Calculated properties

Within DFT-r2SCAN, tetragonal barium bismuth oxide (Ba7Bi3O2) [I4/mmm] is found to have a density of 6.30 g/cm³, an energy above competing phases of 28 meV/atom, a cohesive energy of 3.93 eV/atom and a states at Fermi level of 0.38 per eV per atom.
Within DFT-r2SCAN, cubic Na-Sr-Ir compound Na2Sr6Ir [Fm-3m] is found to have a density of 2.98 g/cm³, an energy above competing phases of 6 meV/atom, a cohesive energy of 2.34 eV/atom and a states at Fermi level of 0.54 per eV per atom.